compound  space group  functional  result
Sc4In3Sn  Pmm2  r2SCAN  wavelength (dip in reflectance) 400 nm; reflectance (dip in reflectance) 34 %
Mg2Ru2As  P4/mbm  r2SCAN  interband ε2 (3 eV) 15; interband ε2 (5 eV) 7.7
Nb$_{6}$InSn  Pm$\bar{3}$, cubic  r2SCAN  permittivity at 633 nm (ε1) -2.2; permittivity at 633 nm (ε2) 27
U2AsON  P3m1  r2SCAN  nearest neighbours (U–N) 2.26 Å; nearest neighbours (U–O) 2.32 Å; nearest neighbours (U–As) 2.96 Å
Ag5Au2Al  Pbam  r2SCAN  absorption of a small sphere in water (400 to 700 nm) 28 μm²/μm³; absorption of a small sphere in water (700 to 1350 nm) 1.4 μm²/μm³
ZrCoP  Pnma, orthorhombic  r2SCAN  electrons per atom (filled shells, Zr 4d) 3.3; band centre from the Fermi level (filled shells, Zr 4d) -3.06 eV; electrons per atom (filled shells, Co 3d) 8.0; band centre from the Fermi level (filled shells, Co 3d) -2.00 eV; electrons per atom (filled shells, P 3p) 3.7; band centre from the Fermi level (filled shells, P 3p) -5.04 eV
K$_{3}$NpBr$_{6}$  P2$_{1}$/c, monoclinic  r2SCAN+rVV10  energy of formation -2.0 eV/atom
Tl$_{2}$BeBr$_{4}$  P2$_{1}$/m, monoclinic  r2SCAN+rVV10  mean Bader basin volume (Tl) 31.4 Å³; mean Bader basin volume (Be) 2.1 Å³; mean Bader basin volume (Br) 36.4 Å³
TiVO$_{4}$  Cm, monoclinic  r2SCAN+U  shear modulus 62.7 GPa; Young's modulus 168 GPa; Poisson ratio 0.34; density 3.99 g/cm³; hydrostatic bulk modulus 168 GPa; universal anisotropy index 0.97
MgIn$_{6}$WO$_{12}$  P$\bar{1}$, triclinic  r2SCAN+U  field gradient Vzz (Mg) -0.56 ×10²¹ V/m²; field gradient's asymmetry (Mg) 0.43; quadrupole coupling size (Mg) 2.67 MHz; highest NQR line (Mg) 0.776 MHz; field gradient Vzz (W) -20.0 ×10²¹ V/m²; field gradient's asymmetry (W) 0.96
Li3TlIn2O6  C2/m  r2SCAN shifted to the HSE06 gap  onset of direct absorption at 1 per μm 3.51 eV; computed onset above band gap 0.48 eV; onset of direct absorption at 10 per μm 4.04 eV; direct absorption at 589 nm 0.00 per μm; efficiency of an ideal solar cell 0.5 μm thick by direct absorption 1.2 %
SrCu$_{2}$Zn  R$\bar{3}$m, rhombohedral  r2SCAN  resistivity times mean free path along worst axis 27.4 ×10⁻¹⁶ Ω m²
Tl$_{2}$SrZrSe$_{4}$  P2/m, monoclinic  r2SCAN shifted to the HSE06 gap + spin-orbit coupling  refractive index at 589 nm (nearly perpendicular to the bc plane) 3.27; refractive index at 589 nm (along b) 3.49; refractive index at 589 nm (at 4° from c) 4.35
Sc4SnSbN2  P-6m2  r2SCAN  nearest neighbours (Sc–N) 2.24 Å; nearest neighbours (Sc–Sb) 3.02 Å; nearest neighbours (Sc–Sn) 3.08 Å
Sc$_{3}$Ir$_{4}$Al  Pmmm, orthorhombic  r2SCAN  shear modulus 95.8 GPa; Young's modulus 247 GPa; Poisson ratio 0.29; density 12.3 g/cm³; hydrostatic bulk modulus 194 GPa; universal anisotropy index 0.05
Ag$_{2}$(HF)$_{2}$(HF$_{2}$)F$_{2}$  C2/c, monoclinic  r2SCAN  hole mass (along b) 5.1 m_e; hole mass (at 6° from the normal to the ab plane) 10 m_e; hole mass (at 6° from a) 24 m_e